DFT results

According to ωB97M-V/C-PCM//B3LYP-D4, the reaction in water of the OH⁻ anion with the silicon nitride model compound Si(OH)$_3$-NH$_2$ to break the Si–N bond (associative attack at 1 molar etchant, with 2 more water molecules included explicitly) (remark: this method missed its lab check; the change with temperature is unreliable; ωB97M-V's Si-N barriers are far below those from measured etch rates) has a base-10 logarithm of the per-bond Eyring rate in s⁻¹ at 80 °C and an etchant concentration of 1 mol L⁻¹ of 7.2.